Calculated properties

- Ti6TeSe in Pm-3: LDA+SOC (remark: doubtful: it includes the strain energy of another functional's geometry) alloy formation enthalpy from the Pm3̄n parent compounds Ti₃Te and Ti₃Se 17.48 meV/atom